Compound & Space group & Case & Method & Remark & Result & experimental value \\
\hline
Ta & Im-3m & (110) surface, 13.9 Å film & DFT-PBEsol & - & surface energy 2.6 J/m2 & Ta (bcc, Im-3m): mean surface energy 2.8 J/m² \\
rhombohedral AuGaTe2 & R3m & (11-20) facet, 9.1 Å film & DFT-PBEsol & doubtful: it includes the strain energy of another functional's geometry & surface energy 0.2 J/m2 & - \\
GeAs & I4mm & (100) surface, 9.3 Å film & AM05 & - & work function 4.8 eV & - \\
Pb5S2Se3 & C2/m & - & DFT-PBE & - & formation energy -0.6 eV/atom & - \\
tetragonal ordered Hf0.75Zr0.25O2 & P-4m2 & neutral zirconium vacancy (V(Zr)), 48-atom cell & DFT-PBEsol & - & mean outward shift of the defect site's first shell of neighbours 0.082 Å; largest shift of a host atom 0.175 Å & - \\
rhombohedral Al4As4GaSb & R3m & (11-20) facet, 4.1 Å film & PET-MAD-S 1.6 (machine-learned potential) & - & surface energy 0.6 J/m2 & - \\
orthorhombic NiSi & Pmmn & neutral silicon-on-nickel antisite defect (Si(Ni)), 32-atom cell & DFT (r2SCAN) & - & mean outward shift of the defect site's first shell of neighbours 0.016 Å; largest shift of a host atom 0.146 Å & - \\
tetragonal H4Li4Rh & I4/m & (001) facet, 4.1 Å film & DFT (LDA) & - & work function 2.9 eV & - \\
trigonal Hg2S2SeZn & P3m1 & - & PET-OMat-S+D3(BJ) (machine-learned potential) & without LO-TO splitting & highest zone-center phonon 288 cm-1 & - \\
cubic BGa3P4 & P-43m & - & DFT-PBEsol & - & density 4.040 g/cm³; mean distance to the nearest neighbour 2.153 Å; lattice constant a 5.209 Å; mean distance from B to its 4 nearest neighbours 2.044 Å; mean distance from Ga to its 4 nearest neighbours 2.335 Å & - \\
FeIrAl2 & Fm-3m & - & vdW-DF-cx & - & density of states within about 0.2 eV of the Fermi level 0.649 states/eV per atom; mean Fermi velocity 3.967 10⁵ m/s; spin polarisation near the Fermi level -25.51 %; largest spin moment on one atom 0.203 μB & - \\
defect chalcopyrite Al2Se4Zn & - & germanium-on-aluminum substitution (Ge(Al)) (site 1 of 2), 1 in 10 & DFT-PBEsol & - & net spin moment of the cell 0.954 μB; largest spin moment on one atom 0.117 μB & - \\
HfZrAu3In3 & Fmm2 & - & DFT-PBE & - & volume 20 Å³/atom & - \\
orthorhombic BiLiSeTe & Pmn21 & (100) facet, 8.9 Å film & DFT (r2SCAN) & - & ionization potential 5.1 eV & - \\
trigonal MoSeTe3Ti & P3m1 & - & LDA+U & - & computed gap between filled and empty levels 0.000 eV & - \\
hexagonal NbS4V & P-6m2 & cobalt-on-vanadium substitution (Co(V)), 1 in 4 & vdW-DF-C09 & - & density of states within about 0.4 eV of the Fermi level 0.575 states/eV per atom & - \\
hexagonal STi & P63/mmc & neutral sulfur vacancy (V(S)), 36-atom cell, S-rich & DFT-PBE & doubtful: it includes the strain energy of another functional's geometry & formation energy 4.0 eV & - \\
L10 FeNi & - & (110) facet, 7.1 Å film & vdW-DF2 & - & density of states within about 0.2 eV of the Fermi level 1.067 states/eV per atom; spin polarisation near the Fermi level -73.24 %; largest spin moment on one atom 3.006 μB & - \\
orthorhombic C4Mg3Ru & Immm & (100) facet, 5.1 Å film & DFT-PBEsol & - & mean distance to the nearest neighbour 1.786 Å; distance between the film's outermost nuclei 3.610 Å; shortest distance between two atoms 1.297 Å & - \\
Sr2HfSnO6 & C2/m & Al substituting for Sn, 1 in 4 & DFT-PBEsol & - & lattice constant a 9.849 Å; lattice constant b 5.700 Å; lattice constant c 5.728 Å; mean distance from the doped site to its 6 nearest neighbours 1.955 Å; change in volume per atom -1.897 % & - \\
monoclinic CdO6TaV & Cm & - & SevenNet-0 (machine-learned potential) & - & shear modulus (Hill average) 39.16 GPa; Young's modulus (Hill average) 103.9 GPa; highest zone-centre vibration of the computed cell 832.2 cm⁻¹; Poisson's ratio (Hill average) 0.326; longitudinal speed of sound in a polycrystal 4.948 km/s; transverse speed of sound in a polycrystal 2.514 km/s & - \\
tetragonal Ag2KSbTe4 & I-42m & - & SevenNet-l3i5 (machine-learned potential) & without LO-TO splitting & highest zone-center phonon 174 cm-1 & - \\
TiIrO4 & Cmmm & (010) surface, 12.9 Å film & DFT-PBE & - & work function 5.8 eV & - \\
tetragonal PW & I41md & (100) facet, 8.0 Å film & DFT (r2SCAN) & - & density of states within about 0.2 eV of the Fermi level 0.427 states/eV per atom & - \\